First-principles data

NaLiTaNbO₆ in R3, rhombohedral by LDA => lowest optical phonon at the zone centre (negative if imaginary) 134.1 cm⁻¹